Computed values

Q: What does r2SCAN meta-GGA give for TlPb<sub>2</sub>AlF<sub>8</sub> (P-1, triclinic)?
A: The heat of formation is -2.87 eV atom⁻¹.

Task: estimate the r2SCAN meta-GGA result for Ag<sub>3</sub>Au<sub>13</sub> (Amm2, orthorhombic).
Answer: heat of formation -0.04 eV atom⁻¹